DFT results

Within DD-PBE0 on HSE06 geometries, W at the Hf position in HfO$_{2}$ (hafnia) (Pca2$_{1}$) (charge 0, spin 1, about C1 symmetry, nucleus: Hf with 7 O at 2.04 to 2.24 Å, 3.43 Å from the atom with the most spin) (remark: hardly checked against measurements for such a metal; the electron may be partly the host's own; the isotropic part lacks core polarization) is found to have a ¹⁷⁷Hf Fermi contact hyperfine interaction of 10.9 MHz and a ¹⁷⁷Hf dipolar HFC A$_{dip}$ (A∥ = A$_{iso}$ + 2A_dip) of 0.28 MHz.